Computed values

Within GGA-PBEsol, copper chromium disulfide in R3̄m, No. 166 is found to have an enthalpy of formation of -0.47 eV atom⁻¹. Within GGA-PBEsol, L12 MgAg3 in Pm-3m is found to have an enthalpy of formation of -0.17 eV atom⁻¹. Within GGA-PBEsol, NaLaAg₁₀ in P6/mmm, No. 191 is found to have an enthalpy of formation of -0.07 eV atom⁻¹. Within SevenNet-l3i5 (machine-learned potential), VCoNiSi₆ in I4mm, No. 107 is found to have an enthalpy of formation of -0.38 eV atom⁻¹. Within GGA-PBE, Zr3GeO8 in Cm (remark: doubtful: it includes the strain energy of another functional's geometry) is found to have an enthalpy of formation of -2.91 eV atom⁻¹. titanium monoxide in Pm3̄m, No. 221 was studied in GGA-PBE (remark: doubtful: it includes the strain energy of another functional's geometry), where its enthalpy of formation equals -2.56 eV atom⁻¹. When TiO (cubic, Fm-3m) is measured, the formation enthalpy is -2.693 eV/atom (298 K). Within r²SCAN, Mg₃ZnO₄ in P4/mmm, No. 123 is found to have an enthalpy of formation of -2.61 eV atom⁻¹. Within SCAN, Ba2NbTiO6 in P4/mmm (remark: doubtful: it includes the strain energy of another functional's geometry) is found to have an enthalpy of formation of -3.36 eV atom⁻¹. GaIn₅N₆ in P3m1, No. 156 was studied in PET-OMat-S (machine-learned potential), where its enthalpy of formation equals -0.02 eV atom⁻¹. Within SCAN, Pb₃CGe₂ in Cm, No. 8 (remark: doubtful: it includes the strain energy of another functional's geometry) is found to have an enthalpy of formation of 0.75 eV atom⁻¹. Within PBE+U, NdNiO₃ in Pnma, No. 62 is found to have an enthalpy of formation of -2.44 eV atom⁻¹. Within PET-MAD-S 1.6+D3(BJ) (machine-learned potential), YInAl₂N₄ in Pmm2, No. 25 is found to have an enthalpy of formation of -1.10 eV atom⁻¹. SnC₇ in P4̄3m, No. 215 was studied in GGA-PBE, where its enthalpy of formation equals 1.31 eV atom⁻¹. Within PET-MAD-S 1.6 (machine-learned potential), C₃Si₅ in R3m, No. 160 is found to have an enthalpy of formation of 0.20 eV atom⁻¹. Within SevenNet-0+D3(BJ) (machine-learned potential), lanthanum scandate in P3m1, No. 156 is found to have an enthalpy of formation of -3.47 eV atom⁻¹. PbSiAs₂ in P3m1, No. 156 was studied in r²SCAN (remark: doubtful: it includes the strain energy of another functional's geometry), where its enthalpy of formation equals 0.25 eV atom⁻¹. Within PET-MAD-S 1.6 (machine-learned potential), AlGaAs₂ in Cc, No. 9 is found to have an enthalpy of formation of -0.52 eV atom⁻¹. Within r²SCAN, Al5B2P7 in R3m is found to have an enthalpy of formation of -0.44 eV atom⁻¹. AgAu₂Sb₂ in I4/mmm, No. 139 was studied in GGA-PBEsol, where its enthalpy of formation equals 0.18 eV atom⁻¹. Within rev-vdW-DF2, AlNbBi₂Cl₂ in P2/m, No. 10 is found to have an enthalpy of formation of -0.39 eV atom⁻¹. Within MACE-MPA-0 (machine-learned potential), Y₄AlN₅ in R3̄m, No. 166 is found to have an enthalpy of formation of -1.52 eV atom⁻¹. Within GGA-PBEsol, a sheet of CoCrO4 is found to have an enthalpy of formation of -1.38 eV atom⁻¹. Within RPBE, copper gallium telluride in R3m, No. 160 (remark: doubtful: it includes the strain energy of another functional's geometry) is found to have an enthalpy of formation of -0.23 eV atom⁻¹. Experimentally, CuGaTe2 (I-42d) has a formation enthalpy of -168.2 kJ/mol. Within DFT-LDA, AlBP₂ in P6̄m2, No. 187 is found to have an enthalpy of formation of 0.06 eV atom⁻¹.